Simulation summary

- a Si dangling bond (backed by two Si and one O) near the interface of SiO2 on Si(001) (model 3), 0.7 Å into the Si from interface 2, total charge 0, reaction: Si-H → H in one of that atom's back bonds: RPBE + transition-state theory with a kT/h prefactor (remark: one path at one site in one model; the same calculation in HSE06 missed its lab check) base-10 logarithm of the zero-point-corrected forward rate in s⁻¹ at 125 °C -8.7, base-10 logarithm of the zero-point-corrected forward rate in s⁻¹ at 400 °C 0.4
- NO at an tellurium site in freestanding monolayer 2H-MoTe<sub>2</sub>: r2SCAN+rVV10 (remark: a lower bound, as the guest's own compounds aren't counted; not checked against measurements) ΔH<sub>f</sub> of the neutral defect, Mo-rich, N referenced to N<sub>2</sub> gas and O to O<sub>2</sub> gas -0.22 eV, ΔH<sub>f</sub> of the neutral defect, Te-rich, N referenced to N<sub>2</sub> gas and O to O<sub>2</sub> gas 0.12 eV
- an extra In atom in fluorosilicate glass (SiOF) with 7% F, mean over cells' lowest sites: HSE06 on r2SCAN geometries (remark: not checked against measurements; the glass is a bond-switching model) trap level E<sub>t</sub> − E<sub>v</sub> (3+/+) 0.53 eV, trap level E<sub>t</sub> − E<sub>v</sub> (+/0) 6.12 eV
- AlN(0001) with OH and H<sub>2</sub>O coadsorbed in a 3:1 ratio and occupying all top-layer Al sites, band of the O-H stretch of hydrogen-bonded OH2 bonded to Al (the 3rd highest in wavenumber of 6 such; one mode per cell), 1.0 nm² cell: rev-vdW-DF2 (remark: the slab has an unscreened polarization field) mean bond length ⟨r⟩ of the stretching bonds 1.023 Å
- gas-phase dissociation SiMe2(OtBu) → SiMe2 + OtBu: PBE0-D3(BJ)//ωB97X-D3(BJ) (remark: not checked against measurements) BDE(0 K) 3.82 eV
- titanium(III) nitride (TiN) [Fm-3m], Hf replacing Ti at the metal-centered coherent twin boundary (cations on the twin plane), (111),: r2SCAN Bader charge of Hf at the site nearest the fault plane 1.98 e, nearest-neighbour distance of Hf at the site closest to the fault plane 2.196 Å, Bader charge of Hf far from the fault 2.18 e, distance between Hf and its closest neighboring atom, far from the fault 2.16 Å, ΔV<sub>rel</sub> at a site remote from the fault plane 5.0 Å3
- cubic Laves phase YIr<sub>2</sub>, r2SCAN structure: r2SCAN resistivity–mean free path product, constant-λ approximation 24.9 ×10⁻¹⁶ Ω m²
- reaction CHCCHC* + O* → CCHCC* + OH* on the Ir(211) surface: harmonic transition-state theory on RPBE//rev-vdW-DF2 log10 of the forward rate constant in s⁻¹ at 200 °C, per site at unit coverages -3.3, log10 of the forward rate constant in s⁻¹ at 300 °C, per site at unit coverages -0.4, log10 of the forward rate constant in s⁻¹ at 400 °C, per site at unit coverages 1.6, log10 k<sub>b</sub> (s⁻¹ per site, unit coverages) at 300 °C 3.2
- bare Cu(111), surface Cu atom (bonded to 9 Cu, and to Mo of the adsorbate; level with the adsorbate-free surface's top heavy atom; one of 2 alike) beside the adsorbed product of the step Mo(CO)6 → Mo(CO)5* + CO*, coverage 1.14 per nm²: r2SCAN+rVV10 (remark: the product may have lower forms) shortest Cu–Cu bond length 2.47 Å, longest Cu–Cu bond length 2.67 Å, Cu(surface)-Mo(adsorbate) bond distance 2.68 Å
- gaseous Ta(NH2NH)Cl4: ωB97X-D3(BJ) dipole moment 6.92 D
- gas-phase dissociative ionization e⁻ + GaMe2Et → GaMeEt + CH3⁺ + 2 e⁻: B2GP-PLYP-D3(BJ)//ωB97X-D3(BJ) (remark: not checked against measurements) 0 K thermochemical limit for the reaction 12.93 eV
- bare RuAl(110) surface, Si atom (bonded to N and 3 C; one of 2 alike) of intact adsorbed SiMe3(NHSiMe3), coverage 1.00 per nm²: RPBE ΔSCF on r2SCAN+rVV10 geometries (remark: not checked against measurements; at best metastable, as a reacted form is lower; the hole is probably overscreened in this small cell) core-level Si 2p3/2 binding-energy shift (relative to Si bonded to N and 3 C in gaseous SiMe3(NHSiMe3), after adding the adsorbate-free surface's work function) -0.50 eV
- the gas-phase dissociation ZnEt⁺ → Zn + C2H5⁺: ωB97M-V//ωB97X-D3(BJ) (remark: not checked against measurements) energy change on dissociation at 0 K 1.43 eV
- the reaction CH3NH* → CH2NH* + H* on Al/Ni-terminated NiAl(110): rev-vdW-DF2 d<sub>TS</sub>(C-H), breaking bond 1.58 Å, rigid-slab imaginary frequency at the first-order saddle point, given as a positive number 982 cm⁻¹, Bader charge on the adsorbate in the transition state (net) -1.09 e, zero-point vibrational energy correction to the forward reaction barrier -0.17 eV
- amorphous InGaZnO4, Ga atom (bonded to 4 O at 1.84 to 1.87 Å) (the highest in coupling of 3 such), defect-free, quenched sample 8: LAK on r2SCAN geometries (remark: such values missed their lab check; a learned potential made the glass) nuclear quadrupole coupling constant C_Q of ⁷¹Ga 11.0 MHz
- the product complex of the gas-phase ligand exchange TaF5 + AlH3 → TaHF4 + AlH2F, singlet: r2SCAN-D4//ωB97X-D3(BJ) (remark: not checked against measurements) H(298 K) − ΣH(free reactants, 298 K) -136.6 kJ/mol